{"compound": "SrZn2WN4", "space_group": "I-42m", "method": "r²SCAN", "heat of formation [eV/atom]": -0.6}
{"compound": "Hf2Nb2Pd", "space_group": "I4/mmm", "method": "r²SCAN", "heat of formation [eV/atom]": -0.3}
{"compound": "SrLa5In3", "space_group": "P-62m", "method": "r²SCAN", "heat of formation [eV/atom]": -0.5}
{"compound": "NbWPd6", "space_group": "Pmm2", "method": "r²SCAN", "heat of formation [eV/atom]": -0.2}
{"compound": "K4NaNp3O12", "space_group": "Im-3m", "method": "r²SCAN", "heat of formation [eV/atom]": -2.7}
{"compound": "Ni4Rh", "space_group": "I4/mmm", "method": "r²SCAN", "heat of formation [eV/atom]": 0.0}
{"compound": "Zr3IrS", "space_group": "Cmcm", "method": "r²SCAN", "heat of formation [eV/atom]": -1.2}
{"compound": "HfGa2Al", "space_group": "P4/mmm", "method": "r²SCAN", "heat of formation [eV/atom]": -0.4}
{"compound": "BaAg2OsBr8", "space_group": "P-1", "method": "r2SCAN+rVV10", "heat of formation [eV/atom]": -0.8}
{"compound": "Ni4Al3Si", "space_group": "R3", "method": "r²SCAN", "heat of formation [eV/atom]": -0.6}
{"compound": "Cu3S2F2", "space_group": "P21/c", "method": "r²SCAN", "heat of formation [eV/atom]": -0.8}
{"compound": "Ca3HfPt4", "space_group": "P4/mmm", "method": "r²SCAN", "heat of formation [eV/atom]": -1.0}
{"compound": "WRuAl", "space_group": "Cmcm", "method": "r²SCAN", "heat of formation [eV/atom]": -0.4}
{"compound": "HgNpS2", "space_group": "P-3m1", "method": "r2SCAN+rVV10", "heat of formation [eV/atom]": -1.2}
{"compound": "Hf6VAs2", "space_group": "P-62m", "method": "r²SCAN", "heat of formation [eV/atom]": -0.6}
{"compound": "Mg3MnPt4", "space_group": "Pmma", "method": "r²SCAN", "heat of formation [eV/atom]": -0.8}
{"compound": "RbSrPuBr6", "space_group": "P-31c", "method": "r2SCAN+U", "heat of formation [eV/atom]": -2.1}
{"compound": "NiRuPt2", "space_group": "I4/mmm", "method": "r²SCAN", "heat of formation [eV/atom]": 0.0}
{"compound": "Ni5FeO4(BO3)2", "space_group": "Pmc21", "method": "r2SCAN+U", "heat of formation [eV/atom]": -1.7}
{"compound": "Cs2CmBr6", "space_group": "P-3m1", "method": "r2SCAN+rVV10", "heat of formation [eV/atom]": -1.8}
{"compound": "Gd3Si2S8At", "space_group": "C2/c", "method": "r²SCAN", "heat of formation [eV/atom]": -1.6}
{"compound": "Ti4MnFe", "space_group": "P4/mmm", "method": "r²SCAN", "heat of formation [eV/atom]": -0.1}
{"compound": "CaPu2F11", "space_group": "Ibam", "method": "r2SCAN+U", "heat of formation [eV/atom]": -3.7}
{"compound": "FrFeI3", "space_group": "C2/c", "method": "r2SCAN+U+rVV10", "heat of formation [eV/atom]": -1.0}
{"compound": "BaRuGe2", "space_group": "P21/m", "method": "r²SCAN", "heat of formation [eV/atom]": -0.5}
{"compound": "Cs4Pu3Si4O17", "space_group": "P1", "method": "r2SCAN+U", "heat of formation [eV/atom]": -3.0}
{"compound": "Cs6AlAs3", "space_group": "P21/m", "method": "r2SCAN+rVV10", "heat of formation [eV/atom]": -0.6}
{"compound": "SrAu2GeS4", "space_group": "I222", "method": "r2SCAN+rVV10", "heat of formation [eV/atom]": -0.8}
{"compound": "SrZrPt", "space_group": "P4/nmm", "method": "r²SCAN", "heat of formation [eV/atom]": -0.8}
{"compound": "Cu2BSe3", "space_group": "Cmc21", "method": "r²SCAN", "heat of formation [eV/atom]": -0.2}
{"compound": "YMg3Pd2", "space_group": "Immm", "method": "r²SCAN", "heat of formation [eV/atom]": -0.5}
{"compound": "CaMnO2", "space_group": "P21/m", "method": "r2SCAN+U", "heat of formation [eV/atom]": -2.6}